DFT results

* clean ruthenium (0001) surface, reaction Hf(NEtMe)4 → C12H31HfN4* + H* (by C-H scission; Hf(NEtMe)4 = tetrakis(ethylmethylamido)hafnium) at a full inhibitor layer of butanal (bound by butanal → C4H7O* + ½ H2; 3.8 per nm²), less one molecule per cell,, at a gas pressure of 10 Pa, in a 1.57 nm² simulation cell: transition-state theory on rev-vdW-DF2//r2SCAN+rVV10 (remark: not checked against measurements; assumes that the H is carried off; the inhibitors move aside, over an unknown barrier; with estimated vibrations) log10 of the net rate per site in s⁻¹ at 150 °C, ignoring competing reactions -5.0, log10 of the net rate per site in s⁻¹ at 250 °C, ignoring competing reactions -5.4, log10 of the net rate per site in s⁻¹ at 350 °C, ignoring competing reactions -5.6
* O-terminated TiN(111) with 1 ML O on the sites of the next N layer and H on 1/3 of the O atoms, reaction O-H* + MoO2Cl2 → O-MoOCl2(OH)* at a full inhibitor layer of trimethoxy(propyl)silane (bound by Si(nPr)(OMe)3 + H* → SiC5H13O2* + CH4O; 1.8 per nm²), at a gas pressure of 10 Pa, in a 1.62 nm² simulation cell: transition-state theory on rev-vdW-DF2//r2SCAN+rVV10 (remark: not checked against measurements; from a constrained structure, not a true saddle; the adsorbed precursor is ionized, so this holds only at about one per cell; the product can fall back, so it assumes a further step that takes 1 s; with estimated vibrations) log10 of the net rate per site in s⁻¹ at 250 °C, ignoring competing reactions -6.8, log10 of the net rate per site in s⁻¹ at 400 °C, ignoring competing reactions -8.3, log10 of the net rate per site in s⁻¹ at 550 °C, ignoring competing reactions -9.2